Calculated properties

crystal	system	functional	remark	result
anatase GeO2	stress-free, space group I41/amd, the ideal anatase cell's axes a ≤ b	PBEsol on r²SCAN+rVV10 geometries	not checked against measurements	mean Born dynamical charge of germanium in the a direction 4.23 e; average Z*_bb(Ge) 4.23 e; average c-axis Born charge of germanium 3.95 e; mean Born dynamical charge of oxygen in the a direction -2.12 e; average Z*_bb(O) -2.12 e; average c-axis Born charge of oxygen -1.98 e
TiO₂/GeO₂ superlattice (anatase structure, (001) orientation)	1/1 cation-layer repeat, stress σ = 0, SG I4̄m2, ideal anatase axes, a ≤ b	PBEsol on r²SCAN+rVV10 geometries	not checked against measurements	mean Born dynamical charge of germanium in the a direction 4.19 e; average Z*_bb(Ge) 4.19 e; average c-axis Born charge of germanium 4.40 e; mean Born dynamical charge of titanium in the a direction 5.92 e; average Z*_bb(Ti) 5.92 e; average c-axis Born charge of titanium 4.96 e
8-formula-unit anatase TiO₂ supercell with 7 Ge substituted for Ti	P4̄2m, one SQS, σ_ij = 0, ideal anatase frame with a ≤ b	PBEsol on r²SCAN+rVV10 geometries	not checked against measurements	mean Born dynamical charge of germanium in the a direction 4.33 e; average Z*_bb(Ge) 4.33 e; average c-axis Born charge of germanium 4.08 e; mean Born dynamical charge of titanium in the a direction 5.06 e; average Z*_bb(Ti) 5.06 e; average c-axis Born charge of titanium 4.47 e